{"formula": "Pt7GaGe2", "sg": "I4/mmm", "xc": "r2SCAN", "formation energy [eV/atom]": -0.4}